DFT results

With r2SCAN with HSE06 band edges, we obtain for C on Si's site in 4H-SiC in P63mc (site 2a at 0 0 0, in the growth that favours it most) a midgap formation energy of 3.27 eV.
Calculations on a neutral V_Hf center in CrB-type AlHf in Cmcm, orthorhombic (Hf-rich) with DFT-r2SCAN yield a defect formation energy (no ionic relaxation) of 3.68 eV.
Calculations on the N_O–N_O pair in indium gallium zinc oxide in P2/m, monoclinic (an ordered alloy) with DFT-r2SCAN (remark: N_O–N_O(+3) may not be converged) yield an ε(+2/+3) − Ev of 0.88 eV.
With DFT-HSE06, we obtain for the (3-2-12) face of Sr6YRhB6O18 in R-3, rhombohedral (outermost layer O, subsurface O, O and O, from the bulk band edges) a conduction band minimum below the vacuum level of 2.01 eV.